β-Si₃N₄, oxygen-on-nitrogen substitution, charge -2, spin 1/2, on the N site with 3 Si at a mean 1.74 Å, about C1 symmetry, nucleus: Si with 3 N at 1.80 to 1.84 Å, 2.72 Å from the atom with the most spin by PBEsol on HSE06 geometries (remark: this charge is never the stable one; the isotropic part lacks core polarization) -> A_iso(²⁹Si) 64.0 MHz, b(²⁹Si) (A∥ = a + 2b) -14.6 MHz
LaAuAl (Pnma), r2SCAN structure, axes b < c < a by PBEsol + Boltzmann transport with a constant mean free path (remark: not checked against measurements) -> orbital MR (B ⊥ I, Bλ = 100 T nm, three-axis average) 3.1 %, orbital MR (B ⊥ I, Bλ = 1000 T nm, three-axis average) 67 %, longitudinal Lorentz-force magnetoresistance Δρ/ρ_0 (three-axis mean, B × mean free path = 100 T nm) 1.4 %, longitudinal Lorentz-force magnetoresistance Δρ/ρ_0 (three-axis mean, B × mean free path = 1000 T nm) 29 %
ZrHfO₄ (Pc), zirconium vacancy, polar orthorhombic phase, Hf and Zr in alternate (001) planes, charge -1, spin 1/2, about C1 symmetry, nucleus: Hf with 7 O at 2.02 to 2.39 Å, 2.39 Å from the atom with the most spin by DD-PBE0 on HSE06 geometries (remark: the state is in doubt; the isotropic part lacks core polarization) -> Hf-177 isotropic HFCC -3.02 MHz, axial hyperfine constant b of hafnium-177 with A∥ = a + 2b 1.19 MHz
gas-phase reaction Ru(EtCp)Et(CO)2 + NH3 → RuEt(NH2)(CO)2 + EtCpH by CCSD(T)//PBE0-D3(BJ) (remark: not checked against measurements) -> reaction enthalpy at 298 K 214.9 kJ/mol